Calculated properties

| formula | space group | system | method | remark | substitution energy [eV] |
|---|---|---|---|---|---|
| ordered Sn₀.₅Ge₀.₅ | R3m | Sb_Sn center (site 1 of 4), 1 in 16 | PET-OMat-S (machine-learned potential) | - | 0.29 |
| full-Heusler Co₂GeMn | - | Cr_Co center, 1 in 16 | r²SCAN | doubtful: it includes the strain energy of another functional's geometry | 0.36 |
| A15 SnTa₃ | - | Ge_Sn center, 1 in 8 | PBEsol | - | -0.42 |
| orthorhombic Ni₂Si | - | Cu_Ni center (site 1 of 2), 1 in 16 | r²SCAN | - | 0.77 |
| AsIn₇Sb₆ | I4̄m2 | Sn_In center (site 2 of 4), 1 in 14 | PBEsol | - | 0.66 |
| Nb₅Ru | C2/m | Ta_Nb center (site 1 of 3), 1 in 20 | SG4 | doubtful: it includes the strain energy of another functional's geometry | -0.10 |
| wolframite-type MgMoO4 | P2/c | Bi substituting for Mo, 1 in 4 | r²SCAN | - | 7.39 |
| orthorhombic GeMgN₂ | - | Pd_Ge center, 1 in 8 | HSE06 | doubtful: it includes the strain energy of another functional's geometry | 6.07 |
| Be2HgZnTe4 | P3m1 | As substituting for Te (next to 1 Be and 3 Zn), 1 in 16 | SevenNet-0 (machine-learned potential) | - | 0.61 |
| Zr3Nb3C2N4 | P4mm | Ta substituting for Nb (site 1 of 3), 1 in 12 | r2SCAN+rVV10 | doubtful: it includes the strain energy of another functional's geometry | 0.12 |
| F₃O₃Rb₃W | R3 | S_O center, 1 in 9 | optB88-vdW | doubtful: it includes the strain energy of another functional's geometry | 2.62 |
| BZr₂ | R3̄m | C_B center, 1 in 8 | AM05 | doubtful: it includes the strain energy of another functional's geometry | 1.37 |
| Bi₂LaO₆Sc | R3 | Si_Bi center (site 2 of 2), 1 in 6 | HSE06 | doubtful: it includes the strain energy of another functional's geometry | -3.67 |
| ordered Mg₀.₅Cd₀.₅S₀.₇₅Se₀.₂₅ | P3m1 | I_S center (site 2 of 3), 1 in 12 | LAK | doubtful: it includes the strain energy of another functional's geometry | 2.57 |
| skutterudite As₃Rh | - | Fe_Rh center, 1 in 8 | MACE-MPA-0 (machine-learned potential) | - | 1.18 |
| AlFe₄Si₃ | P4/mmm | In_Al center, 1 in 4 | HSE06 | doubtful: it includes the strain energy of another functional's geometry | 3.51 |